orthorhombic Mg₂ZnO₃ [Immm, orthorhombic], (010)-plane biaxial strain: -1.6%; DFT (PBEsol); E(ε) − E(0) 5.158 meV/atom; mean in-plane normal stress in the tension-positive convention -5.459 GPa
orthorhombic Al₄P₂AsSb [Pmm2, orthorhombic], under uniaxial strain of +1.5% in the [100] direction; PET-MAD-S 1.6 (machine-learned potential); E(ε) − E(0) 1.556 meV/atom; uniaxial stress (tension positive) 1.432 GPa
orthorhombic Mg₂Hg₃S₅ [Imm2, orthorhombic]; DFT (PBEsol); average volume per atom 24 Å^3/atom
Ga3AlO6 [Cm], +1% uniaxial strain along [010]; DFT (PBEsol); average volume per atom 10 Å^3/atom
hexagonal TaWS₄ [P6̄m2, hexagonal], under biaxial strain of +2% in the (0001) plane, other dimensions fixed; rev-vdW-DF2; average DOS within approximately ±0.2 eV of the Fermi level 0.406 states/eV per atom; E(ε) − E(0) 12.92 meV/atom; mean in-plane normal stress in the tension-positive convention 5.277 GPa
InNbC2 [P63mc]; DFT (PBE); hole conductivity effective mass (directional harmonic mean) 0.697 m₀
trigonal K₃ClI₂ [P3̄m1, trigonal]; r2SCAN meta-GGA; conduction-band effective mass 0.38 m₀
orthorhombic Pb₃HfNb₂O₉ [Cmmm, orthorhombic]; DFT (PBEsol); average DOS within approximately ±0.4 eV of the Fermi level 0.317 states/eV per atom